DFT results

compound, symmetry, functional, result
AtCsO8P2, C2/m, DFT (r2SCAN), EFG Vzz (At) -29.5 ×10²¹ V/m²; EFG asymmetry (At) 0.23
Fe6Ga6Sc, Immm, DFT (r2SCAN), EFG Vzz (Sc) -1.46 ×10²¹ V/m²; EFG asymmetry (Sc) 0.33; magnitude of CQ(Sc) 7.75 MHz; Sc NQR frequency ν_NQR (highest line) 1.64 MHz
NP2SSr6, P21/c, r²SCAN+rVV10, EFG Vzz (P) -1.87 ×10²¹ V/m²; EFG asymmetry (P) 0.60; EFG Vzz (N) -1.38 ×10²¹ V/m²; EFG asymmetry (N) 0.90; magnitude of CQ(N) 0.684 MHz; N NQR frequency ν_NQR (highest line) 0.667 MHz
GeIrS3, P21/m, r²SCAN+rVV10, EFG Vzz (Ge) -2.77 ×10²¹ V/m²; EFG asymmetry (Ge) 0.77; magnitude of CQ(Ge) 13.1 MHz; Ge NQR frequency ν_NQR (highest line) 2.08 MHz
Ag2SeSiTe2, Cmc21, r²SCAN+rVV10, EFG Vzz (Ag) -3.70 ×10²¹ V/m²; EFG asymmetry (Ag) 0.73; EFG Vzz (Si) -3.31 ×10²¹ V/m²; EFG asymmetry (Si) 0.79; EFG Vzz (Te) 44.0 ×10²¹ V/m²; EFG asymmetry (Te) 0.07
SrPd2SnSb, P4/nmm, DFT (r2SCAN), EFG Vzz (Sb) 4.30 ×10²¹ V/m²; EFG asymmetry (Sb) 0.00; magnitude of CQ(Sb) 56.4 MHz; Sb NQR frequency ν_NQR (highest line) 16.9 MHz
Ca2Pt4SbSn3, P-4m2, DFT (r2SCAN), EFG Vzz (Ca) 0.36 ×10²¹ V/m²; EFG asymmetry (Ca) 0.89; magnitude of CQ(Ca) 0.355 MHz; Ca NQR frequency ν_NQR (highest line) 0.070 MHz; EFG Vzz (Sb) -13.2 ×10²¹ V/m²; EFG asymmetry (Sb) 0.00
AsO9V3, Cc, DFT (r2SCAN), EFG Vzz (As) -24.6 ×10²¹ V/m²; EFG asymmetry (As) 0.07; magnitude of CQ(As) 185 MHz; As NQR frequency ν_NQR (highest line) 92.7 MHz
AgCaSn, P-6m2, DFT (r2SCAN), EFG Vzz (Sn) 19.8 ×10²¹ V/m²; EFG asymmetry (Sn) 0.00
Cl8PbTl6, R-3, r²SCAN+rVV10, EFG Vzz (Tl) 3.29 ×10²¹ V/m²; EFG asymmetry (Tl) 0.74; EFG Vzz (Pb) 2.10 ×10²¹ V/m²; EFG asymmetry (Pb) 0.00
Li4MoBr6F, F-43m, r²SCAN+U+rVV10, EFG Vzz (Li) -0.099 ×10²¹ V/m²; EFG asymmetry (Li) 0.00; magnitude of CQ(Li) 0.096 MHz; Li NQR frequency ν_NQR (highest line) 0.048 MHz; EFG Vzz (Mo) 0.00 ×10²¹ V/m²; EFG Vzz (Br) 22.4 ×10²¹ V/m²
SiTe2Ti6, P-62m, DFT (r2SCAN), EFG Vzz (Si) -2.07 ×10²¹ V/m²; EFG asymmetry (Si) 0.00; EFG Vzz (Te) -2.01 ×10²¹ V/m²; EFG asymmetry (Te) 0.00
IK4P, Pnma, r²SCAN+rVV10, EFG Vzz (P) -2.74 ×10²¹ V/m²; EFG asymmetry (P) 0.37; EFG Vzz (I) 2.83 ×10²¹ V/m²; EFG asymmetry (I) 0.29; magnitude of CQ(I) 47.1 MHz; I NQR frequency ν_NQR (highest line) 13.9 MHz
GeMnY, Pnma, DFT (r2SCAN), EFG Vzz (Ge) 5.60 ×10²¹ V/m²; EFG asymmetry (Ge) 0.26; magnitude of CQ(Ge) 26.6 MHz; Ge NQR frequency ν_NQR (highest line) 4.40 MHz
CaCs2O6P2, R-3m, DFT (r2SCAN), EFG Vzz (Cs) 8.22 ×10²¹ V/m²; EFG asymmetry (Cs) 0.00; magnitude of CQ(Cs) 0.682 MHz; Cs NQR frequency ν_NQR (highest line) 0.146 MHz; EFG Vzz (Ca) 1.95 ×10²¹ V/m²; EFG asymmetry (Ca) 0.00
BaO8SiV2, C2/m, DFT (r2SCAN), EFG Vzz (Ba) -13.7 ×10²¹ V/m²; EFG asymmetry (Ba) 0.11; magnitude of CQ(Ba) 78.4 MHz; Ba NQR frequency ν_NQR (highest line) 39.3 MHz; EFG Vzz (V) 0.64 ×10²¹ V/m²; EFG asymmetry (V) 0.03
Cu2GaNi5, I4/mmm, DFT (r2SCAN), EFG Vzz (Cu) 0.02 ×10²¹ V/m²; EFG Vzz (Ga) -1.20 ×10²¹ V/m²; EFG asymmetry (Ga) 0.00; magnitude of CQ(Ga) 4.96 MHz; Ga NQR frequency ν_NQR (highest line) 2.48 MHz
C8H8Br2O6, P21/c, r²SCAN+rVV10, EFG Vzz (Br) 78.5 ×10²¹ V/m²; EFG asymmetry (Br) 0.16; magnitude of CQ(Br) 586 MHz; Br NQR frequency ν_NQR (highest line) 294 MHz
B4LaTi, P6/mmm, DFT (r2SCAN), EFG Vzz (La) -29.7 ×10²¹ V/m²; EFG asymmetry (La) 0.00; magnitude of CQ(La) 148 MHz; La NQR frequency ν_NQR (highest line) 31.7 MHz; EFG Vzz (Ti) 1.70 ×10²¹ V/m²; EFG asymmetry (Ti) 0.00
K2Na2LiReO6, C2/m, DFT (r2SCAN), EFG Vzz (K) 4.03 ×10²¹ V/m²; EFG asymmetry (K) 0.10; magnitude of CQ(K) 5.87 MHz; K NQR frequency ν_NQR (highest line) 2.94 MHz; EFG Vzz (Na) 1.24 ×10²¹ V/m²; EFG asymmetry (Na) 0.86
CuGdRbS3, Cmcm, r²SCAN+rVV10, EFG Vzz (Rb) 2.23 ×10²¹ V/m²; EFG asymmetry (Rb) 0.13; magnitude of CQ(Rb) 7.19 MHz; Rb NQR frequency ν_NQR (highest line) 3.61 MHz; EFG Vzz (Gd) 7.07 ×10²¹ V/m²; EFG asymmetry (Gd) 0.11
H5Na2O6Sb, P-1, DFT (r2SCAN), EFG Vzz (Sb) -11.1 ×10²¹ V/m²; EFG asymmetry (Sb) 0.25; magnitude of CQ(Sb) 146 MHz; Sb NQR frequency ν_NQR (highest line) 43.2 MHz
FeO11P3, C2/c, r²SCAN+U, EFG Vzz (Fe) -1.28 ×10²¹ V/m²; EFG asymmetry (Fe) 0.88
CdCl3FK2, Immm, r²SCAN+rVV10, EFG Vzz (F) 9.55 ×10²¹ V/m²; EFG asymmetry (F) 0.09
CrNiP, Pnma, DFT (r2SCAN), EFG Vzz (Cr) -1.14 ×10²¹ V/m²; EFG asymmetry (Cr) 0.14; magnitude of CQ(Cr) 4.13 MHz; Cr NQR frequency ν_NQR (highest line) 2.07 MHz; EFG Vzz (Ni) 0.81 ×10²¹ V/m²; EFG asymmetry (Ni) 0.06
Al2Ir3Sc, P4/mmm, DFT (r2SCAN), EFG Vzz (Sc) 0.56 ×10²¹ V/m²; EFG asymmetry (Sc) 0.00; magnitude of CQ(Sc) 3.00 MHz; Sc NQR frequency ν_NQR (highest line) 0.644 MHz; EFG Vzz (Al) -0.44 ×10²¹ V/m²; EFG asymmetry (Al) 0.00
AgAu2F12, P-1, r²SCAN+rVV10, EFG Vzz (Ag) -22.2 ×10²¹ V/m²; EFG asymmetry (Ag) 0.32
Co6GaY12, Im-3, DFT (r2SCAN), EFG Vzz (Ga) 0.00 ×10²¹ V/m²
NpO8P2Sr, Cmce, r²SCAN+U, EFG Vzz (Sr) -2.89 ×10²¹ V/m²; EFG asymmetry (Sr) 0.27; magnitude of CQ(Sr) 21.3 MHz; Sr NQR frequency ν_NQR (highest line) 3.54 MHz
Al2La8Zn, Immm, DFT (r2SCAN), EFG Vzz (Zn) -1.29 ×10²¹ V/m²; EFG asymmetry (Zn) 0.62; magnitude of CQ(Zn) 3.80 MHz; Zn NQR frequency ν_NQR (highest line) 1.07 MHz; EFG Vzz (Al) 1.22 ×10²¹ V/m²; EFG asymmetry (Al) 0.13
Cl2K5O4Tc, Amm2, DFT (r2SCAN), EFG Vzz (Tc) -5.13 ×10²¹ V/m²; EFG asymmetry (Tc) 0.49; magnitude of CQ(Tc) 16.0 MHz; Tc NQR frequency ν_NQR (highest line) 2.61 MHz; EFG Vzz (Cl) -3.02 ×10²¹ V/m²; EFG asymmetry (Cl) 0.51
CoFePdPt, I-4m2, DFT (r2SCAN), EFG Vzz (Fe) -1.55 ×10²¹ V/m²; EFG asymmetry (Fe) 0.00; EFG Vzz (Co) -4.35 ×10²¹ V/m²; EFG asymmetry (Co) 0.00; magnitude of CQ(Co) 44.2 MHz; Co NQR frequency ν_NQR (highest line) 9.47 MHz